| Crystal | System | Theory | Remark | Result |
|---|---|---|---|---|
| decomposition of surface-bound CH3OH to surface-bound CH3O and H on Rh(111) with 6.0 coadsorbed CO per nm² | slab cell with a surface area of 1.01 nm² | rev-vdW-DF2 | this method missed its lab check on clean surfaces' barriers; any barrier to entering the layer is left out | apparent activation barrier, referenced to the gas-phase reactant 0.12 eV |
| In-Ga-Zn oxide (amorphous, 2:2:1 metal atomic ratio) | O atom (bonded to 2 In, 1 Ga and 1 Zn; 2.66 Å from the defect) at interstitial H (charge -1; as a hydroxyl; nearest metals Ga at 2.3 Å, Ga at 2.8 Å, In at 2.9 Å, Zn at 2.9 Å and In at 3.3 Å) | r²SCAN | such values missed their lab check; a learned potential made the glass; metals trap two of the electrons, and in HSE06 such forms are almost never as stable as charge +1; includes a lasting rearrangement of the glass | ¹⁷O NMR quadrupolar coupling parameter C_Q 3.14 MHz; quadrupole asymmetry parameter η 0.71 |
| O-Ru(PhEt)(Et-chd·H)* on a-TiO2 (4.1 OH per nm²), formed by reaction of Ru(PhEt)(Et-chd) with O-H* | reaction Ru(PhEt)(Et-chd·H)* + H2 → RuH(PhEt)(Et-chd·H)* + H* (with that H on an atom that held the fragment), in-plane cell area 1.46 nm² | r2SCAN+rVV10 | not checked against measurements; a product has no bond to the surface, and might desorb; one patch of a glass that a learned potential made; other bonds change too; the precursor's own reaction is doubtful | reaction energy with the products still adsorbed, referenced to the separated reactants -0.23 eV |
| In-Ga-Zn oxide (amorphous, 3:1:1 metal atomic ratio) | O atom (bonded to 4 In and 1 Ga; to 3 In and 1 Ga without the defect; 3.34 Å from the defect) at interstitial H (charge -1; as a hydroxyl; nearest metals Ga at 2.5 Å, In at 2.7 Å, In at 3.0 Å, In at 3.0 Å and In at 3.3 Å) | HSE06 on r2SCAN geometries | such values missed their lab check; a learned potential made the glass; it may ionize in a larger cell; metals trap two of the electrons, and in HSE06 such forms are almost never as stable as charge +1; includes a lasting rearrangement of the glass; the sign means little, as η is near 1 | ¹⁷O NMR quadrupolar coupling parameter C_Q 1.77 MHz |